First-principles data

Crystal & Symmetry & Functional & Result & experimental value \\
\hline
GeSeS & P2$_1$/c, No. 14 & AMSET without the carriers' screening of phonons (r2SCAN's bands fitted to HSE06's, with spin-orbit coupling) & μ$_p$ from AMSET at 900 K and 10¹⁹ holes/cm³ 2 cm²/(V s) & - \\
PbAl$_5$Ba$_5$ & P-6m2, No. 187 & r²SCAN & mass per unit volume 4.74 g/cm^3; energy relative to competing phases -17 meV atom⁻¹; cohesive energy per atom 3.25 eV/atom; DOS(E$_F$) 0.33 per eV per atom & - \\
Co$_2$Fe$_3$ & I4/mmm, No. 139 & PBEsol & average phonon-limited current spin polarization 91 %; maximum current spin polarization in any direction (electron–phonon scattering only) 92 %; unsigned mean current spin polarisation with phonon scattering alone 91 %; intrinsic (phonon-limited) resistivity along the easy transport direction at room temperature 2.34 μΩ cm & - \\
double perovskite MnSr$_2$TeO$_6$ & P2$_1$/c, No. 14 & HSE06 & theoretical direct band gap 2.40 eV & - \\
Y2S3 & R-3c & r²SCAN & enthalpy of formation -2.39 eV/atom & Y2S3 (P21/m): formation enthalpy = -1180 kJ/mol (298 K) \\
Zr$_5$N$_6$ (131) & C2/m, No. 12 & r²SCAN & workfunction 2.60 eV & - \\
Cu$_2$CaO$_4$ & I4$_1$/a, No. 88 & r²SCAN & K$_0$ 132 GPa & - \\
Ag2GaBSe4 & I-4 & HSE06 & cell volume per atom 22.1 Å³/atom & - \\
SnTi$_2$O$_5$ & Pmmn, No. 59 & HSE06 & enthalpy of formation -2.60 eV/atom & - \\
W$_4$Ta$_5$ (310) & I4/mmm, No. 139 & r²SCAN & workfunction 3.96 eV & - \\
dolomite-type SrSnB$_2$O$_6$ & R-3, No. 148 & r²SCAN & enthalpy of formation -2.62 eV/atom & - \\
Ga$_2$MgH$_2$F$_6$ & P-3m1, No. 164 & the Bethe-Salpeter equation for an X-ray absorption spectrum (on r2SCAN's bands) & F K-edge XANES first-peak cross section (BSE) 1.08 Mb & - \\
CaGeTe2 & Pm & r²SCAN & enthalpy of formation -0.95 eV/atom & - \\
1T-TiLiSe$_2$ & - & r2SCAN+rVV10 & cell volume per atom 18.5 Å³/atom & - \\
FeNb$_2$B$_2$ (301) & P4/mbm, No. 127 & r²SCAN & E$_{surf}$ 3.30 J/m² & - \\
Zr$_2$P (10-10) & P-62m, No. 189 & r²SCAN & workfunction 3.77 eV & - \\